Ba2ZrTiO6 in Fm-3m by PBE -> conduction-band effective mass 0.60 mₑ
ordered Sn$_{0.375}$Si$_{0.625}$ in #215 by r2SCAN -> conduction-band effective mass 0.18 mₑ